transition-state theory on ωB97M-V//r2SCAN+rVV10 predicts that the reaction MoOCl3* + H2 → MoHOCl2* + HCl on non-crystalline SiO2 with 4.1 OH nm⁻², on which O-H* + MoOCl4 → O-MoOCl3* + HCl has taken place (1.45 nm² cell, gas at 10 Pa) (remark: not checked against measurements; one patch of a glass that a learned potential made; the slab has a lower form) has an Arrhenius E_a of the reaction from the adsorbed state at 250 °C of 1.22 eV, a log10 k_fwd (k_fwd in s⁻¹, adsorbed reactant) at 250 °C of -2.8, a log10 k_r (reverse reaction, k_r in s⁻¹) at 250 °C of 4.0, a k_B T² d ln k_des/dT for the gaseous product at 250 °C of 0.30 eV, a log10 of the first-order rate constant for desorption of the gaseous product in s⁻¹ at 250 °C of 11.8 and a log10 of the probability of reaction per gas-surface collision at 250 °C of -14.7. transition-state theory on optB88-vdW//r2SCAN+rVV10 predicts that the reaction Hf(NMe2)4 → C8H23HfN4* + H* (by C-H scission; Hf(NMe2)4 = tetrakis(dimethylamido)hafnium) at a full inhibitor layer of trimethoxy(propyl)silane (bound by Si(nPr)(OMe)3 → SiC5H13O2* + CH2O* + ½ H2; 2.0 per nm²), less one molecule per cell, on clean tungsten (110) surface (1.48 nm² cell, gas at 10 Pa) (remark: not checked against measurements; the reference layer relaxed to a lower form; with estimated vibrations) has an Arrhenius E_a of the reaction from the adsorbed state at 250 °C of 0.46 eV, a log10 k_fwd (k_fwd in s⁻¹, adsorbed reactant) at 250 °C of 8.7, a log10 k_r (reverse reaction, k_r in s⁻¹) at 250 °C of 0.9 and a log10 of the probability of reaction per gas-surface collision at 250 °C of 0.0. transition-state theory on r2SCAN+rVV10 predicts that the reaction Hf(NEtMe)4 → C12H31HfN4* + H* (by C-H scission; Hf(NEtMe)4 = tetrakis(ethylmethylamido)hafnium) at a full inhibitor layer of ethanol (bound by EtOH → C2H5O* + ½ H2; 4.7 per nm²), less one molecule per cell, on clean copper (111) surface (1.48 nm² cell, gas at 10 Pa) (remark: not checked against measurements; with estimated vibrations) has an Arrhenius E_a of the reaction from the adsorbed state at 250 °C of 1.04 eV, a log10(A / s⁻¹) for the reaction from the adsorbed state at 250 °C of 12.4, a log10 k_fwd (k_fwd in s⁻¹, adsorbed reactant) at 250 °C of 2.4 and a log10 of the probability of reaction per gas-surface collision at 250 °C of -9.9. transition-state theory on rev-vdW-DF2//r2SCAN+rVV10 gives the reaction Ru(EtCp)2 → C14H17Ru* + H* (by C-H scission; Ru(EtCp)2 = bis(ethylcyclopentadienyl)ruthenium) at a full inhibitor layer of acetylacetone (enol) (bound by Hacac → C5H7O2* + ½ H2; 3.3 per nm²), less one molecule per cell, on clean molybdenum (110) surface (1.54 nm² cell, gas at 10 Pa) (remark: not checked against measurements; an unconfirmed saddle; with estimated vibrations) an Arrhenius E_a of the reaction from the adsorbed state at 250 °C of 1.38 eV, a log10 k_fwd (k_fwd in s⁻¹, adsorbed reactant) at 250 °C of -0.4, a log10 k_r (reverse reaction, k_r in s⁻¹) at 250 °C of 1.2 and a log10 of the probability of reaction per gas-surface collision at 250 °C of -12.7.